Compound  Space group  System  Method  Remark  Result
Ga-substituted wurtzite Al0.83Sc0.17N (8.33% cation-site substitution)  -  zero stress, one Al36Sc8Ga4N48 special quasirandom structure (SQS)  DFT (r2SCAN)  the same calculation in r2SCAN+rVV10 missed its lab check  high-frequency relative permittivity ε∞ perpendicular to c 4.67; optical dielectric constant along the c-axis 4.88
the reaction SiCl* → Cl* + Si* on Mo(111)  -  -  RPBE//rev-vdW-DF2  not checked against measurements  energy change of the surface reaction, each species adsorbed on its own -1.08 eV
elementary step SiBr2CH3* + * → CH3* + SiBr2* on tetragonal WSi2(112) with Si termination  -  -  optB88-vdW//rev-vdW-DF2  not checked against measurements  energy change of the surface reaction, each species adsorbed on its own -0.19 eV
bare (100) face of MgO  -  surface O atom (bonded to 4 Mg, and to Mo of the adsorbate; 0.5 Å above the adsorbate-free surface's top heavy atom) beside intact adsorbed MoO2Cl2, θ = 0.71 nm⁻²  r2SCAN on r2SCAN+rVV10 geometries  a bond of the surface opens  Bader atomic charge q(O) in the electronic ground state -1.40 e; Bader charge of O with the core hole (hole charge included) -0.87 e
interstitial N in a stack of monoclinic HfO2(001) between TaC(001) electrodes  -  2.0 Å from the electrode's outer plane at interface 1, 7.5×10¹³ per cm²  LAK  one site in one model; the defect moves or rebonds away from this site; not checked against measurements  defect formation energy at the electrode Fermi level, referenced to N2 molecules -2.25 eV
Zr3Al  Pm-3m  Al vacancy  DFT (r2SCAN)  not checked against measurements  activation volume for migration 7.9 Å^3; Vineyard prefactor 170 THz; absolute value of the saddle-point imaginary phonon frequency 3.9 THz
C2H6 adsorbed on TiN(111) with a full monolayer of NH at the next N lattice sites  -  not dissociated, surface concentration 1.08E14 cm-2  r2SCAN+rVV10  an idealized termination  d_min(H_ads···H_surf), nonbonded 2.18 Å; maximum change in C–H bond length upon adsorption 0.002 Å; largest-magnitude change in C-C bond length on adsorption (signed) 0.001 Å
gas-phase dissociative electron attachment e⁻ + SnCl(OEt) → Sn(OEt)⁻ + Cl  -  -  B2GP-PLYP-D3(BJ)//ωB97X-D3(BJ)  not checked against measurements  thermodynamic energy threshold E_thr at 0 K 3.27 eV
Ge–O bond-breaking reaction in acid hydrolysis of SiGe oxide with H3O⁺(aq), modeled by the Ge(OH)2F-OSiH3 cluster  -  3 extra explicit H2O, [etchant] = 1 M, associative pathway  r2SCAN-D4/SMD//B3LYP-D4  this method missed its lab check; probably too high, as the hydronium must stay beside the bond  free energy of the product complex with respect to the isolated reactants at 25 °C 39.4 kJ mol⁻¹
reaction Ni(iPr-dad)* → Ni(CH3CH(CH3)NCHCHNC(CH3)CH3)* + H* on Ni/Si-terminated NiSi(111)  -  iPr-dad: 1,4-diisopropyl-1,4-diazabutadiene  optB88-vdW//rev-vdW-DF2  this method puts whole depositions too far uphill  energy change of the surface reaction, each species adsorbed on its own -0.01 eV
cubic lithium fluoride  Fm-3m, no. 225  (1 1 0)-oriented surface, slab thickness 15.5 Å, 1×1 surface unit cell, geometry optimized, interplanar distance at the cut 1.41 Å, mixed Li/F termination on both faces, Li at depth 1.30 Å from the uppermost atom  DFT (r2SCAN)  -  vertical shift from the bulk lattice site (positive towards the vacuum) 0.08 Å; lateral displacement relative to the bulk-terminated position 0.00 Å; QTAIM atomic charge 0.91 e; shortest Li-F interatomic distance 1.916 Å
reaction TiCpCl3* + SiI3* → TiCpCl2* + SiClI3* on Si-terminated TiSi(210) (axes b < c < a)  -  -  harmonic transition-state theory on optB88-vdW//rev-vdW-DF2  the same calculation in rev-vdW-DF2 missed its lab check on barriers; an adsorbate has partly split; a lower path, on which other bonds change too, may exist; a much lower path may exist; further bonds break past the saddle  log₁₀(k1/s⁻¹), forward step, per site with θ = 1 for each adsorbed reactant, T = 200 °C -0.9; log₁₀(k1/s⁻¹), forward step, per site with θ = 1 for each adsorbed reactant, T = 300 °C 1.3; log₁₀(k1/s⁻¹), forward step, per site with θ = 1 for each adsorbed reactant, T = 400 °C 2.9; log10(k_rev/s⁻¹) at 300 °C, per site at unit coverages 3.2
CF2C(O)CC(CF)O* → CF2C(O)CCO* + CF* on Cu(111)  -  -  rev-vdW-DF2  this method missed its lab check  Ea from the adsorbed reactant 0.93 eV
*Al(CH3)Cl2 → *Al(CH3)Cl + *Cl on theta-CuAl2(001) (Al-terminated)  -  -  RPBE//rev-vdW-DF2  this method puts whole depositions too far uphill  energy change of the surface reaction, each species adsorbed on its own 0.02 eV
Si4O5N2 (amorphous)  -  reaction Si-N + H2O → Si-OH + H-N of one molecule with one Si-N bond, at one Si–N bond (1.75 Å) chosen for its low-lying transition state, where the attacked Si has 2 O and 2 N neighbors and the leaving N has 3 Si, at 115° and 129° to the bond  r2SCAN on r2SCAN+rVV10 geometries  not checked against measurements; a learned potential made the glass  energy of the unreacted molecule adjacent to the bond vs. the isolated molecule and guest-free glass -0.43 eV
amorphous Ga-Zn oxide (Ga:Zn = 1:5)  -  O atom (bonded to 1 Ga and 2 Zn; 3.48 Å from the defect) at an O vacancy (charge +2; the missing O was bonded to 1 Ga and 2 Zn; nearest metals Zn at 2.0 Å, Ga at 2.0 Å, Zn at 2.5 Å, Zn at 3.2 Å and Ga at 3.2 Å)  DFT (r2SCAN)  such values missed their lab check; a learned potential made the glass; the sign means little, as η is near 1  ¹⁷O quadrupole coupling constant (C_Q) -4.24 MHz; ηQ 0.93
HCl/β-Ga2O3(010) (reconstructed, initially bare, HCl coverage 0.7 nm⁻²)  -  lateral cell area of 1.37 nm²  r2SCAN+rVV10  a rebuilt layer, which a real surface needn't reach  q_Cl from Bader charge analysis, averaged over added Cl with 2 Ga in the first coordination shell -0.63 e; d_Cl-Ga (avg.), added Cl bound to 2 Ga 2.386 Å
amorphous oxide with a metal composition of In:Ga:Zn = 1:3:6  -  O atom (bonded to 1 In and 3 Zn; 2.73 Å from the defect) at an O vacancy holding one H (charge -1; as H on metal; the missing O was bonded to 1 Ga and 3 Zn; nearest metals Zn at 1.4 Å, Zn at 1.4 Å, Zn at 1.6 Å, Zn at 3.4 Å and Zn at 3.4 Å)  DFT (r2SCAN)  not checked against measurements; a learned potential made the glass; metals trap two of the electrons, and in HSE06 such forms are almost never as stable as charge +1; without the cell's charged background, about 0.2 eV higher per unit of positive charge; with the core hole its sign may differ  O 1s binding energy shift in the initial-state approximation, relative to the O mean in the pristine film -0.16 eV; initial-state contribution to the O 1s binding energy shift, referenced to the same atom with no defect present 0.10 eV
product complex of the gas-phase protolysis Ru(C2H5)Cp(CO)2 + HI → Ru(C2H5)I(CO)2 + CpH  -  S = 0  ωB97X-D3(BJ)  -  entropy minus the summed entropies of the isolated reactants, all at 1 bar and 298 K -148.5 J/(mol K); sum of Hirshfeld charges on the atoms of the first reactant 0.23 e
orthorhombic HZO  Cmmm, no. 65  Bi-on-Zr substitution (Bi_{Zr})  r2SCAN with HSE06 band edges  spin-orbit coupling matters here, and is left out; the host's gap may be too narrow; this method missed its lab check  trap level Et − Ev (+/-) 1.94 eV; trap depth Ec − Et (+/-) 3.36 eV
a 5-atom Sn cluster on bare tetragonal W2N(001), of the β-Mo2N type  -  lowest form found, unreacted with the surface  DFT (PBEsol)  the same calculation in r2SCAN+rVV10 missed its lab check; the surface is metastable, as it has a lower form; the flat form isn't level  energy released per atom when isolated adatoms aggregate into the cluster (positive if exothermic) -0.26 eV; ΔE for detaching one adatom to infinite separation on the surface -0.18 eV; ΔE of fission into supported clusters of size 3 and 2 0.71 eV
amorphous In-Ga-Zn oxide (In:Ga:Zn = 2:2:1)  -  Zn atom (neighbours O at 1.99, 1.99, 2.07, 2.16 and 2.43 Å; nearest metal Ga at 2.75 Å), defect-free, quenched sample 6  r2SCAN ΔSCF  not checked against measurements; a learned potential made the glass  XPS chemical shift ΔEb of the Zn 2p level relative to its mean in the defect-free film 0.16 eV
CH3CH2CH2CH3 adsorbed on the (110) facet of tetragonal-phase MoSi2 terminated by molybdenum and silicon  -  -  detailed balance with unit sticking on rev-vdW-DF2  this method missed its lab check on binding energies  log10 of the thermal desorption rate constant k_des in s⁻¹ at 200 °C 10.5; log10 of the thermal desorption rate constant k_des in s⁻¹ at 300 °C 11.5; log10 of the thermal desorption rate constant k_des in s⁻¹ at 400 °C 12.1
cleavage of the ReO3–Br bond in gas-phase ReO3Br  -  -  B2GP-PLYP-D3(BJ)//ωB97X-D3(BJ)  not checked against measurements  D_0 3.83 eV
gas-phase reaction La(iBu)Cl2 → LaCl2 + iBu  -  -  r2SCAN-D4//PBE0-D3(BJ)  not checked against measurements  BDE_298 260.1 kJ mol⁻¹
a-In2O3  -  In atom (bonded to 5 O; 2.61 Å from the defect) at interstitial H (charge +1; as a hydroxyl; nearest metals In at 2.6 Å, In at 2.6 Å, In at 2.8 Å, In at 2.8 Å and In at 3.5 Å)  DFT (r2SCAN)  such values missed their lab check, which had only other elements; a learned potential made the glass; the sign means little, as η is near 1  C_Q(¹¹⁵In) -262 MHz; ηQ 0.97
Ru (elemental ruthenium)  P63/mmc, no. 194  substitutional chlorine impurity  DFT (r2SCAN)  -  relaxation volume V_rel calculated with a supercell of 216 lattice sites 4.5 Å^3; shortest defect–Ru distance 2.31 Å; Δr(Cl), displacement of the defect atom from the site centre 0.53 Å; Bader charge of the Cl defect atom -0.49 e
gas-phase reaction Ni(MeCp)2 + H2 → Ni(MeCp)H + MeCpH  -  -  ωB97M(2)//PBE0-D3(BJ)  not checked against measurements; the saddle lies below the separated products; oxidative addition wasn't searched  enthalpy of activation at 298 K (one step, relative to separated reactants) 182.3 kJ mol⁻¹
CH2F2/Si(111):H, with each top-layer Si bonded to a single H  -  not dissociated, surface concentration 0.87E14 cm-2  ωB97M-V//r2SCAN+rVV10  not checked against measurements  E_ads (negative for stable adsorption) -0.16 eV
Ag (FCC) Sigma 13 (320) STGB with tilt axis [001]  -  -  DFT (PBEsol)  not checked against measurements  work of separation 1.91 J/m²
Ca and Ti co-doped wurtzite AlN (8.33% and 8.33% of cation sites, respectively)  -  (0001) film, equibiaxial strain -2%, one SQS realization, cell contents Al40Ca4Ti4N48  DFT (PBEsol)  the same calculation in r2SCAN+rVV10 missed its lab check  thickness coupling coefficient kt² 5.0 %
gas-phase reaction Sr(OiPr)2 → Sr(OH)(OiPr) + propene  -  -  ωB97M-V//PBE0-D3(BJ)  not checked against measurements  enthalpy change of the reaction at 298 K 60.0 kJ mol⁻¹; Gibbs energy change on reaction at 298 K and 1 bar 8 kJ mol⁻¹; Gibbs energy change on reaction at 500 K and 1 bar -30 kJ mol⁻¹; Gibbs energy change on reaction at 700 K and 1 bar -69 kJ mol⁻¹